Computed values

RuNb2Te4, film with its surfaces parallel to the (110) planes, ~11 Å thick, indexed on the ordered crystal's axes; r2SCAN meta-GGA; calculated band gap 0.00 eV